Computed values

formula & space group & functional & result \\
\hline
Hg$_2$Sn$_2$STe$_3$ & Pmmm, orthorhombic & HSE06 & calculated band-gap energy 0.00 eV \\
Ca$_6$Cd$_2$N & Fm$\bar{3}$m, cubic & HSE06 & mean atomic volume 29.2 Å^3/atom \\
Mn$_2$Fe$_2$Pd$_3$ & Imm2, orthorhombic & MACE-MPA-0 (machine-learned potential) & formation energy per atom 0.02 eV per atom \\
Al$_2$BNP$_2$ & Cm, monoclinic & SevenNet-l3i5 (machine-learned potential) & Debye temperature Θ$_D$ from the average sound velocity 580.8 K \\